According to r²SCAN, Rh<sub>2</sub>Ga<sub>2</sub>Ge in #164 (remark: doubtful: the average over energy may be far from the value at the Fermi level itself, and can even change the other way) has a D(E) averaged from about 0.2 eV below to about 0.2 eV above E<sub>F</sub> of 0.468 states/eV per atom.
At the SCAN+rVV10 level, V<sub>2</sub>IrNi<sub>2</sub>Si<sub>4</sub> in #156 shows a D(E) averaged from about 0.2 eV below to about 0.2 eV above E<sub>F</sub> of 0.413 states/eV per atom, a spin polarization around the Fermi energy of 27.37 % and a largest single-site spin moment (m<sub>max</sub>) of 0.715 Bohr magnetons.
According to BLYP, Ni<sub>5</sub>Cu in #187 has a D(E) averaged from about 0.2 eV below to about 0.2 eV above E<sub>F</sub> of 1.646 states/eV per atom, a spin polarization around the Fermi energy of -78.64 % and a largest single-site spin moment (m<sub>max</sub>) of 0.643 Bohr magnetons.
According to WC, CsCl-type NiTi (under 16 GPa) has a D(E) averaged from about 0.2 eV below to about 0.2 eV above E<sub>F</sub> of 1.268 states/eV per atom and an average Fermi velocity of 3.722 10⁵ m/s.
According to SOGGA, Pb<sub>2</sub>SnZnTe<sub>4</sub> in #12 has a D(E) averaged from about 0.2 eV below to about 0.2 eV above E<sub>F</sub> of 0.119 states/eV per atom.
At the PBEsol level, Fe6CoSi in P4/mmm (+1.5% biaxial strain in the (110) plane) shows a D(E) averaged from about 0.2 eV below to about 0.2 eV above E<sub>F</sub> of 0.754 states/eV per atom, a spin polarization around the Fermi energy of -14.51 %, a largest single-site spin moment (m<sub>max</sub>) of 2.379 Bohr magnetons and an average in-plane stress (σ<sub>xx</sub> + σ<sub>yy</sub>)/2 (tensile > 0) of 3.144 GPa.
According to LDA, CuAg<sub>5</sub> in #65 ((001)-plane biaxial strain: -1.5%) (remark: doubtful: the k-mesh, or the interpolation on it, may be too coarse) has a D(E) averaged from about 0.2 eV below to about 0.2 eV above E<sub>F</sub> of 0.280 states/eV per atom.
At the HSE06 level, TaNbW<sub>6</sub> in #65 (remark: doubtful) shows a D(E) averaged from about 0.2 eV below to about 0.2 eV above E<sub>F</sub> of 0.318 states/eV per atom.
At the BLYP level, gray arsenic in #166 (remark: doubtful: the k-mesh, or the interpolation on it, may be too coarse) shows a D(E) averaged from about 0.2 eV below to about 0.2 eV above E<sub>F</sub> of 0.092 states/eV per atom.
According to LDA, MoPd<sub>8</sub> in #139 (remark: doubtful: the average over energy may be far from the value at the Fermi level itself, and can even change the other way) has a D(E) averaged from about 0.2 eV below to about 0.2 eV above E<sub>F</sub> of 0.895 states/eV per atom.
At the r²SCAN level, Zr<sub>4</sub>InBi in #65 ((100)-plane biaxial strain: +3%, cell clamped out of plane) shows a D(E) averaged from about 0.2 eV below to about 0.2 eV above E<sub>F</sub> of 0.643 states/eV per atom, an E<sub>strain</sub> of 27.89 meV/atom and an average in-plane stress (σ<sub>xx</sub> + σ<sub>yy</sub>)/2 (tensile > 0) of 6.017 GPa.
According to LAK, La<sub>2</sub>Ni<sub>2</sub>Au in #65 has a D(E) averaged from about 0.2 eV below to about 0.2 eV above E<sub>F</sub> of 0.769 states/eV per atom.
According to PBEsol, Nd<sub>2</sub>Cu<sub>2</sub>Cd in #71 has a D(E) averaged from about 0.2 eV below to about 0.2 eV above E<sub>F</sub> of 2.509 states/eV per atom, a spin polarization around the Fermi energy of 74.08 % and a largest single-site spin moment (m<sub>max</sub>) of 3.177 Bohr magnetons.
According to r2SCAN+SOC, Sn<sub>2</sub>Se in #194 (remark: doubtful) has a D(E) averaged from about 0.2 eV below to about 0.2 eV above E<sub>F</sub> of 0.418 states/eV per atom.
According to optB88-vdW, TiPdGe in #189 (+0.8% axial strain in the [0001] direction) has a D(E) averaged from about 0.2 eV below to about 0.2 eV above E<sub>F</sub> of 0.568 states/eV per atom.
According to PBEsol, Ta2Ti3 in C2/m has a D(E) averaged from about 0.2 eV below to about 0.2 eV above E<sub>F</sub> of 1.840 states/eV per atom.